ScGaBN₃ in P3̄m1, No. 164
functional: DFT (r2SCAN)
directional harmonic mean hole mass ⟨1/mh*⟩⁻¹: 1.095 m_e

Ge4SSe3 in Pm
functional: rSCAN
directional harmonic mean hole mass ⟨1/mh*⟩⁻¹: 0.496 m_e

diindium trioxide in P3₁21, No. 152
functional: DFT (PBEsol)
remark: doubtful: the gap is so narrow that the bands may be inverted
directional harmonic mean hole mass ⟨1/mh*⟩⁻¹: 1.968 m_e

vacancy-ordered double perovskite cesium chlorostannate, +2.4% (001) biaxial strain
functional: DFT (PBEsol)
remark: doubtful
directional harmonic mean hole mass ⟨1/mh*⟩⁻¹: 1.761 m_e

BaSrZr₂O₆ in P4/mmm, No. 123, under +1.8% shear between [100] and [001]
functional: optB88-vdW
directional harmonic mean hole mass ⟨1/mh*⟩⁻¹: 1.219 m_e

Na₃CuO₃ in P4₂/mnm, No. 136, +1.5% (110) biaxial strain
functional: DFT (LDA)
remark: doubtful
directional harmonic mean hole mass ⟨1/mh*⟩⁻¹: 6.058 m_e

stannic sulfide, 2D sheet, +3% in-plane biaxial strain
functional: DFT (r2SCAN)
remark: doubtful
directional harmonic mean hole mass ⟨1/mh*⟩⁻¹: 1.850 m_e

Sn₄PtS₁₀ in P3̄m1, No. 164
functional: rev-vdW-DF2
directional harmonic mean hole mass ⟨1/mh*⟩⁻¹: 2.084 m_e

MgCd₂S₃ in P6₃mc, No. 186, +1% (101̄0) biaxial strain
functional: DFT (LDA)
directional harmonic mean hole mass ⟨1/mh*⟩⁻¹: 0.388 m_e
strain energy per atom: 1.231 meV/atom
average of the two in-plane principal stresses (tension taken as positive): 0.807 GPa

KCa4AsO3 in P-6m2
functional: DFT (PBE)
directional harmonic mean hole mass ⟨1/mh*⟩⁻¹: 2.164 m_e

SiGe in Cm
functional: DFT (PBEsol)
directional harmonic mean hole mass ⟨1/mh*⟩⁻¹: 0.135 m_e

MgZnO2 in Cm
functional: GLLB-SC
directional harmonic mean hole mass ⟨1/mh*⟩⁻¹: 1.201 m_e

CsLiCrO4 in F-43m
functional: DFT (r2SCAN)
remark: doubtful
directional harmonic mean hole mass ⟨1/mh*⟩⁻¹: 2.759 m_e

In₂GaAlP₄ in I4̄, No. 82, -1% (100) biaxial strain
functional: DFT (PBEsol)
directional harmonic mean hole mass ⟨1/mh*⟩⁻¹: 0.228 m_e
strain energy per atom: 1.618 meV/atom
average of the two in-plane principal stresses (tension taken as positive): -1.127 GPa

Ba₂ZrTiO₆ in Fm3̄m, No. 225, +0.5% [110] uniaxial strain
functional: DFT (PBE)
directional harmonic mean hole mass ⟨1/mh*⟩⁻¹: 1.197 m_e
strain energy per atom: 0.274 meV/atom
σ (uniaxial, tension positive): 1.258 GPa

HfWO5 in I4mm
functional: r2SCAN+rVV10
remark: doubtful
directional harmonic mean hole mass ⟨1/mh*⟩⁻¹: 1.565 m_e